Simulation summary

KMn2InTe4 in I-42m by r2SCAN+rVV10 → density 4.70 g/cm³, energy above competing phases 120 meV/atom, cohesive energy 3.16 eV/atom